| crystal | space group | case | method | remark | electron affinity [eV] |
|---|---|---|---|---|---|
| MgZn3Te4 (magnesium zinc telluride) | P3m1, trigonal | (11-20) slab, 6.5 Å thin film | HSE06 | - | 3.1 |
| CdZn3S4 (cadmium zinc sulfide) | Cm, monoclinic | (010) slab, 9.6 Å thin film | GAM | - | 3.6 |
| thallium oxychloride | - | Br_Cl defect in a sheet, 1 of 8 replaced | r2SCAN | doubtful | 6.3 |
| SrYAuSe3 (strontium yttrium gold selenide) | P21/m, monoclinic | (010) slab, 4.1 Å thin film | optB88-vdW | - | 4.0 |
| SbSeCl | P3m1, trigonal | two-dimensional crystal, 3 ML | HSE06+D3(BJ) | doubtful | 4.3 |
| Ag2HgGeSSe3 | Cm, monoclinic | (010) slab, 12.4 Å thin film | PBEsol | - | 5.1 |
| Cs2TeCl4Br2 | I4/mmm | (100) surface, 15.1 Å film | BLYP | - | 3.6 |
| CoAs2O6 | P-31m, trigonal | (10-11) slab, 9.1 Å thin film | r2SCAN+rVV10 | not the ground state | 5.2 |
| HgGeSe | Pmn21, orthorhombic | (100) slab, 7.8 Å thin film | r2SCAN | - | 4.0 |
| sodium hydrogen difluoride | Pnnm, orthorhombic | (001) slab, 6.9 Å thin film | r2SCAN | - | 1.0 |
| MgZn3SeTe3 | Cm, monoclinic | (010) slab, 10.7 Å thin film | PBEsol | - | 3.6 |
| CdTiTeO6 | P312, trigonal | (11-20) slab, 7.7 Å thin film | PBEsol | - | 5.6 |
| silicon disulfide | - | two-dimensional crystal | WC | - | 5.1 |
| LaCO | C2/m, monoclinic | (010) slab, 4.0 Å thin film | r2SCAN | - | 1.2 |
| cerium disulfide | P4/nmm, tetragonal | (100) slab, 4.0 Å thin film | BEEF-vdW | - | 5.9 |
| GeSc2Te4 | I-4m2, tetragonal | (100) slab, 8.8 Å thin film | PBEsol | - | 4.2 |